crystal	symmetry	method	result
Ba3SrAu3	P21/m	r²SCAN	average Bader charge of Ba 0.99 e; average Bader charge of Sr 1.39 e; average Bader charge of Au -1.45 e
orthorhombic Ca2Pt2Si	Fdd2	r²SCAN	C44 27.2 GPa; C55 49.4 GPa; C66 45.3 GPa
monoclinic CaBi3O(PO4)3	P21/m	r2SCAN shifted to the HSE06 gap	direct absorption edge (α = 1 μm⁻¹) 4.03 eV; calculated excess of the optical onset over the energy gap 0.80 eV; direct absorption edge (α = 10 μm⁻¹) 4.94 eV; α_dir(589 nm) 0.00 per μm; ideal solar conversion efficiency of a 0.5 micron thick PV cell without phonon-assisted absorption 0.5 %
monoclinic C6H8N4O4	Cc	r2SCAN+rVV10	H–N nearest-neighbor distance 1.02 Å; C–H nearest-neighbor distance 1.08 Å; C–O nearest-neighbor distance 1.23 Å; O–N nearest-neighbor distance 1.25 Å; nearest-neighbour spacing d(C–C) 1.38 Å
rhombohedral HfTi2C	R-3m	r²SCAN	plasma energy ħω_p 3.31 eV; Fermi velocity vF (rms) 3.09 ×10⁵ m/s; interconnect figure of merit ρλ 14.5 ×10⁻¹⁶ Ω m²; smallest principal plasma frequency 3.23 eV; largest principal plasma frequency 3.35 eV; best-axis ρλ 13.9 ×10⁻¹⁶ Ω m²
LaHgO2Cl	P21/m	r²SCAN	unsigned quadrupole coupling constant (QCC) of Cl 6.45 MHz; highest ν_NQR(Cl) 3.45 MHz
tetragonal CsNa2VSe4	I-42m	r2SCAN + spin-orbit coupling	depth of the split-off band below the valence-band maximum 0.19 eV; spin splitting ΔEVB 8 meV; valence-band spin-splitting strength αv 0.15 eV Å; conduction band spin-splitting energy 0.00 meV
Ba2AgO2F2	I4/mmm	r²SCAN	number of electrons in occupied 4d states per Ag atom 9.4; Ag 4d-band center vs. EF (occupied states) -4.05 eV; number of electrons in occupied 5p states per Ba atom 5.9; Ba 5p-band center vs. EF (occupied states) -11.35 eV; number of electrons in occupied 2p states per O atom 5.2; O 2p-band center vs. EF (occupied states) -2.19 eV